Within SevenNet-0 (machine-learned potential), Cu₂ScAlSe₄ (space group #121) is found to have an enthalpy of formation of -0.80 eV atom⁻¹.
RbKHfCl$_6$ (space group No. 82) was studied in HSE06, where its enthalpy of formation equals -2.13 eV atom⁻¹.
Within PET-OMat-S (machine-learned potential), Ru$_2$AgCu$_3$ (space group No. 38) is found to have an enthalpy of formation of 0.44 eV atom⁻¹.
Within MS0, CaPb$_2$Br$_6$ (space group No. 166) (remark: doubtful: it includes the strain energy of another functional's geometry) is found to have an enthalpy of formation of -1.40 eV atom⁻¹.
Fe$_3$GeO$_4$ (space group No. 121) was studied in HSE06 (remark: not the ground state; doubtful: it includes the strain energy of another functional's geometry), where its enthalpy of formation equals -1.06 eV atom⁻¹.
LaMgGeI (space group No. 166) was studied in r²SCAN+D3(BJ), where its enthalpy of formation equals -1.22 eV atom⁻¹.
Within GGA-PBEsol, CsMnFeCl$_6$ (space group No. 162) is found to have an enthalpy of formation of -1.19 eV atom⁻¹.
Ir$_8$Li$_3$CuGe$_4$ (space group No. 139) was studied in r²SCAN, where its enthalpy of formation equals -0.19 eV atom⁻¹.
Sr2SeI2 (space group P-3m1) was studied in PET-OMat-S+D3(BJ) (machine-learned potential), where its enthalpy of formation equals -2.05 eV atom⁻¹.
Within GGA-PBEsol, NiAu$_7$ (space group No. 139) is found to have an enthalpy of formation of 0.05 eV atom⁻¹.
ZrSnPtS6 (space group P3m1) was studied in RPA@r²SCAN, where its enthalpy of formation equals -0.97 eV atom⁻¹.
Ca2ScNbO6 (space group P4/mmm) was studied in GGA-PBEsol, where its enthalpy of formation equals -3.09 eV atom⁻¹.
Within optB88-vdW, Co$_2$Ge$_3$ (space group No. 15) (remark: doubtful: it includes the strain energy of another functional's geometry) is found to have an enthalpy of formation of -0.05 eV atom⁻¹.
Within SevenNet-0 (machine-learned potential), VFeIr2 (space group Pmmm) is found to have an enthalpy of formation of -0.35 eV atom⁻¹.
Within SevenNet-0 (machine-learned potential), Co$_3$AgCu$_4$ (space group No. 8) is found to have an enthalpy of formation of 0.20 eV atom⁻¹.
Nb$_5$Se$_4$ (space group No. 87) was studied in TM (remark: doubtful: it includes the strain energy of another functional's geometry), where its enthalpy of formation equals -0.79 eV atom⁻¹.